amorphous In-Zn mixed oxide with a molar In-to-Zn ratio of 2:1, nearest metal to an H on metal at an O vacancy holding one H (charge -1; with two electrons trapped on metals) by r²SCAN (remark: such values missed their lab check; a learned potential made the glass; most sites may ionize in a larger cell; some sites aren't minima in HSE06; some sites include a lasting rearrangement of the glass; most sites are probably less stable than at charge +1) → zinc-67 quadrupolar coupling magnitude C_Q averaged across 8 sites where the atom is zinc 19.0 MHz, lower end of the range of ⁶⁷Zn C_Q magnitudes across 8 sites occupied by zinc 9.3 MHz, unsigned ⁶⁷Zn QCC (C_Q), max. over 8 Zn sites 31.1 MHz, ⁶⁷Zn NQCC (C_Q) magnitude scatter (1σ, N = 8 Zn sites) 6.7 MHz
α-Al₂O₃ [R3̄c], Hg_Al defect, charge +1, spin 1, about C3 symmetry, nucleus: O with 4 Al at 1.84 to 2.01 Å, 4.2 Å from the atom with the most spin, mean of 3 alike by r2SCAN on HSE06 geometries (remark: in a test radical the isotropic part was over 25% off the all-electron value) → isotropic ¹⁷O hyperfine constant A_iso -3.97 MHz, ¹⁷O anisotropic hfi parameter (A∥ − a)/2 -2.35 MHz
HCHO* → CH₂* + O* on Cp-precovered Mo(110) (2.3 Cp/nm²), simulation cell of 1.75 nm² in the surface plane by RPBE//rev-vdW-DF2 (remark: the clean surface's cell may differ in width) → E_TS(covered) − E_TS(clean), both relative to the gas phase 0.32 eV
Si₃H₈* → SiH₃SiH₂SiH₂* + H* on I-precovered, Si-terminated NbSi₂(101̄2) (5.2 I/nm²), simulation cell of 1.53 nm² in the surface plane by rev-vdW-DF2 (remark: this method missed its lab check on clean surfaces' barriers; an adsorbed state may be short-lived; the surface itself rearranges; the layer rearranges into a higher form than its reference, and a lower one may exist; no saddle, as the path falls straight to the products) → activation energy along the proposed path, from the adsorbed reactant 0.09 eV
MgO [Fm-3m], B on Mg's site next to Ti on Mg's site, in its lowest form at each charge by HSE06 (remark: the supercell may bias an open shell's anisotropy; not checked against measurements) → change in defect formation energy at -1.5% volumetric strain under hydrostatic deformation, charge state +1, Fermi level at the VBM 104 meV, change in defect formation energy at +1.5% volumetric strain under hydrostatic deformation, charge state +1, Fermi level at the VBM -107 meV, ΔE_f at -2% biaxial strain in the (001) plane, lowest-energy defect orientation, q = +1, E_F = E_VBM 201 meV, ΔE_f at +2% biaxial strain in the (001) plane, lowest-energy defect orientation, q = +1, E_F = E_VBM -196 meV, E_form(ε = -1%) − E_form(ε = 0), uniaxial σ ∥ [110], q = +1, E_F = E_V, lowest-energy orientation 38 meV, E_form(ε = +1%) − E_form(ε = 0), uniaxial σ ∥ [110], q = +1, E_F = E_V, lowest-energy orientation -32 meV
the aqueous cleavage of the Si-N bond of Si(OH)F2-NHSiH3 (a cluster model of silicon nitride) by HO2⁻ (keeping its O-O bond), 3 further explicit waters, etchant at 1 mol/L, associative path by PBE0-D3(BJ)/SMD//B3LYP-D4 (remark: this method missed its lab check; the change with temperature is unreliable; a deeper minimum may come first, from which it would be higher; ωB97M-V's Si-N barriers are far below those from measured etch rates) → log10(k_Eyring/s⁻¹) per bond at 80 °C with 1 mol/L etchant 6.0
Ru(0001)-(1×1)-H with H in all fcc hollows, N atom (in a molecule with no bond to the surface; bonded to 2 N) of intact adsorbed benzotriazole, 0.99 nm⁻² coverage by r2SCAN on r2SCAN+rVV10 geometries → ground-state Bader charge of N -0.07 e
monoclinic Ga₂O₃, Ag_Ga defect, charge -1, spin 1/2, on the Ga site with 6 O at a mean 2.00 Å, about C1 symmetry, nucleus: O with 3 Ga at 1.85 to 2.07 Å and 1 Ag at 2.14 Å, 2.14 Å from the atom with the most spin by r2SCAN on HSE06 geometries → quadrupolar coupling constant χ of oxygen-17 -2.03 MHz, Voronoi atomic spin population ρ 0.135 electrons
gaseous Ru(allyl)2, name: bis(allyl)ruthenium by binary-encounter-Bethe (BEB) theory on Hartree-Fock orbitals with an ωB97M-V threshold (remark: not checked against measurements; a ground state's spin is unsure) → 8 eV total electron ionisation (EI) cross-section 0.190 Å², 10 eV total electron ionisation (EI) cross-section 0.829 Å²
InP, nearest-neighbor O_P–O_P pair, q = 0 by r²SCAN → average Bader charge of 2 P atoms 6.3 Å from the defect center -0.83 e
pristine palladium (111) substrate, Si atom (in SiH; bonded to H, and to 3 Pd of the surface) of reacted SiH4 (split into SiH (on Pd) and 3 × H (on Pd)), 0.95 nm⁻² coverage by r2SCAN ΔSCF on r2SCAN+rVV10 geometries (remark: not checked against measurements; other products may be lower) → Si 2p3/2 BE shift from Si with 4 bonded H neighbors in SiH₄ vapor (WF of the adsorbate-free surface added) -2.37 eV, silicon 2p3/2 chemical shift (initial-state part, relative to silicon bonded to 4 H in SiH₄ vapour, after adding the work function of the surface without adsorbates) 1.71 eV, final-state (FS) term of the Si 2p3/2 CLS (ref. Si bound to 4 H in SiH₄ gas, adsorbate-free surface WF added) -4.08 eV
clean monoclinic HfO₂(001) surface, C atom (bonded to 3 H and N; C-N 1.50 Å; one of 2 alike) of intact adsorbed SiMe2(NMe2)2, 0.95 nm⁻² coverage by r2SCAN on r2SCAN+rVV10 geometries (remark: the surface is metastable, as it has a lower form; a bond of the surface opens) → ground-state Bader charge of C 0.11 e, Bader charge on C in the core-hole state, including the charge of the hole -0.87 e, extra electrons in the adsorbate's Bader volumes with the core hole relative to the ground state (overestimate of charge transfer) 0.13, CLS_max − CLS_min for C 1s over like atoms (initial state) 0.09 eV
Ag [Fm3̄m], substitutional Si solute on the Ag site at a coherent (111) twin boundary by r2SCAN (VASP) → relaxation volume far from the fault -8.0 Å³
SiC [P6₃mc], Cu_Si at the C core of the vacancy-type Frank partial, 4H polytype, b = 1/4[0001], ξ along ⟨11-20⟩, faulted (0001) plane, lowest-energy core among those searched, 12.3 Å line length per defect by dielectric-dependent r2SCAN hybrid on r2SCAN geometries (remark: the same calculation in r2SCAN missed its lab check in Si; the clean core has a lower form, which was corrected for; the core shifts or is rebuilt, so it depends on the defects' spacing) → binding energy to the dislocation in charge state -1 (positive = attractive) 2.97 eV
amorphous Ga-Zn mixed oxide with a molar Ga-to-Zn ratio of 1:1, Zn atom (bonded to 4 O; 3.85 Å from the defect) at an O vacancy (charge +2; the missing O was bonded to 2 Ga and 1 Zn; nearest metals Zn at 1.5 Å, Ga at 2.1 Å, Ga at 2.9 Å, Zn at 3.1 Å and Ga at 3.3 Å) by r²SCAN (remark: not checked against measurements; a learned potential made the glass; includes a lasting rearrangement of the glass; without the cell's charged background, about 0.2 eV higher per unit of positive charge; with the core hole its sign may differ) → initial-state zinc 1s core-electron binding energy minus its mean value in the film without defects 1.11 eV, initial-state ΔBE(Zn 1s) vs. the same atom without the defect 0.06 eV
CH₃F adsorbed on the Al/Ru-terminated RuAl(110) surface by r2SCAN+rVV10//rev-vdW-DF2 (remark: the same calculation in rev-vdW-DF2 missed its lab check on binding energies; the slab's lower magnetic state isn't used) → adsorption Gibbs free energy ΔG_ads(T, p) at T = 200 °C and p = 10 Pa, harmonic approximation 0.64 eV, adsorption Gibbs free energy ΔG_ads(T, p) at T = 300 °C and p = 10 Pa, harmonic approximation 0.84 eV, adsorption Gibbs free energy ΔG_ads(T, p) at T = 400 °C and p = 10 Pa, harmonic approximation 1.03 eV
hydroxylated α-cristobalite SiO₂(101) (single silanols, 4.9 OH/nm²), reaction O-La(C5H5)2* + H2O → O-La(C5H5)(OH)* + CpH (co-reactant's ligand exchange; following O-H* + LaCp3 → O-La(C5H5)2* + CpH; the grafted La is bonded to two O and two OH of the surface), periodic cell with a 1.63 nm² cross section by transition-state theory on HSE06-D3(BJ)//r2SCAN+rVV10 (remark: r2SCAN+rVV10 missed its lab check on barriers; a lower path may exist) → log10 of the reaction rate per free site (s⁻¹) from the gas phase at 1 Torr and 100 °C -0.3, log10 of the reaction rate per free site (s⁻¹) from the gas phase at 1 Torr and 200 °C 0.4, log10 of the reaction rate per free site (s⁻¹) from the gas phase at 1 Torr and 300 °C 0.9, log10 of the reaction rate per free site (s⁻¹) from the gas phase at 1 Torr and 400 °C 1.3, log10 of the rate constant (s⁻¹) for reaction from the adsorbed state at 100 °C 0.8, log10 of the rate constant (s⁻¹) for reaction from the adsorbed state at 200 °C 3.5
gaseous InMe2Et, name: ethyldimethylindium by G0W0@ωB97X-D3(BJ)//ωB97X-D3(BJ) (remark: not checked against measurements) → binding energy of the occupied level numbered 2 from the HOMO, degenerate sets counted once 9.2 eV, binding energy of the occupied level numbered 3 from the HOMO, degenerate sets counted once 12.4 eV, binding energy of the occupied level numbered 4 from the HOMO, degenerate sets counted once 12.8 eV, binding energy of the occupied level numbered 5 from the HOMO, degenerate sets counted once 13.6 eV, binding energy of the occupied level numbered 6 from the HOMO, degenerate sets counted once 14.5 eV, binding energy of the occupied level numbered 7 from the HOMO, degenerate sets counted once 14.9 eV
polar orthorhombic (Pca21) Hf0.75Zr0.25O2 with Ca on 6.25% of the cation sites and compensating vacancies on 3.12% of the O sites, stress-free, one quasi-random Hf23Zr7Ca2O62 cell, single domain, axis 1 the long one and 3 along the polarization as counted from fluorite by HSE06 (remark: not checked against measurements) → 33 component of the piezoelectric strain tensor d -1.1 pm/V, 31 component of the piezoelectric strain tensor d -2.5 pm/V, 32 component of the piezoelectric strain tensor d -2.4 pm/V, 15 component of the piezoelectric strain tensor d -3.2 pm/V, 24 component of the piezoelectric strain tensor d 5.4 pm/V, effective d33,f of a film clamped by its substrate, along c -2.58 pm/V
pristine (110) facet of W, ordered monolayer of the thiol C18H38S (R-SH → RS* + ½ H2, R = octadecyl), 3.54 molecules per square nanometre, with 1 in the computational cell by rev-vdW-DF2 → N_gauche in the tails 0 per cell, average number of bonds to the surface 4 per molecule, average distance from the adsorbate's S to the surface W atoms it is bonded to 2.63 Å
reaction Si2H6* → SiH3SiH2* + H* on Si-terminated PtSi(011) (axes b < a < c) precovered with 3.8 CH3 per nm², simulation cell of 1.58 nm² in the surface plane by RPBE//rev-vdW-DF2 (remark: not checked against measurements) → reaction energy with each species adsorbed separately -1.19 eV
amorphous InGaZnO4 of low density (5.24 g/cm³), O atom (bonded to 1 In, 1 Ga and 1 Zn; 2.41 Å from the defect) at an O vacancy with one H 3.7 Å away (charge -1; as H on metal; the missing O was bonded to 1 In and 2 Zn; the metals nearest to the vacant site are In at 1.7 Å, Zn at 1.8 Å, Zn at 1.9 Å, Zn at 2.5 Å and Zn at 3.2 Å) by r²SCAN (remark: such values missed their lab check; a learned potential made the glass; metals trap two of the electrons, and in HSE06 such forms are almost never as stable as charge +1) → ¹⁷O quadrupole coupling constant (C_Q) 4.92 MHz, EFG tensor asymmetry 0.24
InN(0001) with H background coverage around the reaction site, reaction Cl* → Cl(g) (desorption of a radical) at a surface In atom, H coverage of 3/4 monolayer, adjacent In-H group, surface supercell of 1.30 nm² by rev-vdW-DF2//r2SCAN+rVV10 (remark: not checked against measurements) → desorption energy 3.56 eV
amorphous In-Ga mixed oxide with a molar In-to-Ga ratio of 2:1, O atom (bonded to 2 In and 2 Ga; 3.39 Å from the defect) at an O vacancy holding one H (charge +1; as H on metal; the missing O was bonded to 2 In and 1 Ga; nearest metals Ga at 1.9 Å, In at 2.3 Å, In at 2.6 Å, In at 3.2 Å and In at 3.4 Å) by LAK on r2SCAN geometries (remark: such values missed their lab check; a learned potential made the glass) → ¹⁷O quadrupole coupling constant (C_Q) 2.33 MHz
GaP, nearest-neighbor N_P–O_P pair, 0 charge state, S = 1/2, symmetry close to Cs by DD-PBE0 on HSE06 geometries → total spin population on the Ga atoms 0.57 electrons, total spin population on the N atoms 0.08 electrons, total spin population on the O atoms 0.07 electrons, total spin population on the P atoms 0.28 electrons
amorphous Ga-Zn mixed oxide with a molar Ga-to-Zn ratio of 1:2, O atom (bonded to 1 Ga and 3 Zn; 3.68 Å from the defect) at interstitial H (charge -1; as H on metal; nearest metals Zn at 1.7 Å, Ga at 1.8 Å, Ga at 2.7 Å, Zn at 2.8 Å and Zn at 3.0 Å) by HSE06 on r2SCAN geometries (remark: such values missed their lab check; a learned potential made the glass; usually not the lowest form at this charge; includes a lasting rearrangement of the glass) → ¹⁷O quadrupole coupling constant (C_Q) -2.71 MHz
hydroxylated anatase TiO₂ (001) facet with 4.7 singly coordinated OH groups per nm², O atom (in C4H9O; bonded to C, and to Ti of the surface; accepting an H bond from O) of the adsorbed product of the step OH* + tBuOH → OtBu* + H2O, 0.78 nm⁻² coverage by r2SCAN on r2SCAN+rVV10 geometries (remark: the real surface's full reconstruction is left out; the product may have lower forms) → ground-state Bader charge of O -1.12 e, Bader charge on O in the core-hole state, including the charge of the hole -0.70 e, extra electrons in the adsorbate's Bader volumes with the core hole relative to the ground state (overestimate of charge transfer) 0.38
Mn monomer on Ir(110) by r2SCAN+rVV10 (remark: this method missed its lab check on barriers; the slab's magnetism may be an artefact) → activation energy for adatom hopping in the second easiest direction 1.247 eV, exchange-mechanism migration barrier of the adatom at the surface 1.106 eV
monoclinic ZrO₂(001) hydroxylated to 7.5 bridged OH groups/nm², surface O atom (bonded to H and 2 Zr, and to Al of the adsorbate; 0.1 Å above the adsorbate-free surface's top heavy atom) beside the adsorbed product of the step O-H* + AlMe2Cl → O-AlMeCl* + CH4, 0.93 nm⁻² coverage by r2SCAN ΔSCF on r2SCAN+rVV10 geometries (remark: its lab check passed, but had no case like this; the product may have lower forms) → O 1s core ionization energy (relative to the vacuum level of the surface with no adsorbate, calibrated using one experimental peak) 537.15 eV, ΔBE(O 1s) vs. the substrate peak 2.12 eV, initial-state O 1s chemical shift referenced to the substrate signal 0.81 eV, final-state component of the O 1s CLS (referenced to the substrate line) 1.31 eV
gaseous NBr2, name: nitrogen dibromide by G0W0@ωB97X-D3(BJ)//ωB97X-D3(BJ) (remark: not checked against measurements) → binding energy of the occupied level numbered 7 from the HOMO, degenerate sets counted once 13.9 eV, binding energy of the occupied level numbered 8 from the HOMO, degenerate sets counted once 14.3 eV, binding energy of the occupied level numbered 9 from the HOMO, degenerate sets counted once 14.6 eV, binding energy of the occupied level numbered 10 from the HOMO, degenerate sets counted once 15.2 eV, binding energy of the occupied level numbered 11 from the HOMO, degenerate sets counted once 15.5 eV, binding energy of the occupied level numbered 12 from the HOMO, degenerate sets counted once 21.1 eV
gaseous Co(EtCp)F, name: (ethylcyclopentadienyl)fluorocobalt by G0W0@ωB97X-D3(BJ)//ωB97X-D3(BJ) (remark: not checked against measurements) → binding energy of the occupied level numbered 7 from the HOMO, degenerate sets counted once 11.0 eV, binding energy of the occupied level numbered 8 from the HOMO, degenerate sets counted once 12.0 eV, binding energy of the occupied level numbered 9 from the HOMO, degenerate sets counted once 12.4 eV, binding energy of the occupied level numbered 10 from the HOMO, degenerate sets counted once 12.4 eV, binding energy of the occupied level numbered 11 from the HOMO, degenerate sets counted once 12.6 eV, binding energy of the occupied level numbered 12 from the HOMO, degenerate sets counted once 12.6 eV
gaseous Cu(nacnac)(SMe2), name: (dimethyl sulfide)(N,N'-dimethyl-2,4-pentanediiminato)copper by G0W0@ωB97X-D3(BJ)//ωB97X-D3(BJ) (remark: not checked against measurements) → binding energy of the occupied level numbered 13 from the HOMO, degenerate sets counted once 12.2 eV, binding energy of the occupied level numbered 14 from the HOMO, degenerate sets counted once 12.5 eV, binding energy of the occupied level numbered 15 from the HOMO, degenerate sets counted once 13.3 eV, binding energy of the occupied level numbered 16 from the HOMO, degenerate sets counted once 13.6 eV, binding energy of the occupied level numbered 17 from the HOMO, degenerate sets counted once 13.9 eV, binding energy of the occupied level numbered 18 from the HOMO, degenerate sets counted once 14.1 eV